## decomposition of surface-bound SiFI3 to SiFI2* and I* on Ru/Si-terminated CsCl-type RuSi (110)
harmonic transition-state theory on RPBE//rev-vdW-DF2 results
remark: the saddle is mainly another motion than the bond's breaking; the reactant is unbound in this method, so this means little
log10 of the forward rate constant in s⁻¹ at 200 °C: 10.8
log10 of the forward rate constant in s⁻¹ at 300 °C: 11.1
log10 of the forward rate constant in s⁻¹ at 400 °C: 11.3

## rearranged fluorinated wurtzite ZnO(10-10) with surface F, after HF adsorption to a coverage of 1.5 nm⁻², cell area 1.34 nm²
r2SCAN+rVV10 results
remark: a rebuilt layer, which a real surface needn't reach; from a provisional projection
baseline mean ICOHP per surviving O–Zn back bond, prior to modification, surface O that goes on to bond 1 added H: -2.41 eV
mean ICOHP per intact O–Zn back bond in the modified surface, surface O carrying 1 added H: -1.68 eV